We ran PBE+D3 on the (100) surface of PbSnOF2 (Pmmn) (15.9 Å slab) and found that its ionization energy is 5.9 eV.
We ran DFT (PBEsol) on Co (cobalt) (Fm-3m) and found that its lattice parameter a is 3.466 angstrom, its mass density is 9.397 g/cm3, its mean nearest-neighbour (NN) spacing is 2.451 angstrom and its minimum interatomic distance is 2.451 angstrom. As measured, it has a = 3.548 Å (α, fcc, phase not stable at room temperature, measurement temperature unclear) and a density of 8.8 g/cm³ (fcc, 298 K).
We ran DFT (PBE) on the (100) surface of ordered Sc0.5In0.5N (C2/m) (6.9 Å slab) and found that its EA is 2.7 eV.
We ran MACE-MPA-0 (machine-learned potential) on TiMoN (I4_1md) and found that its volume per atom is 12 Å3/atom.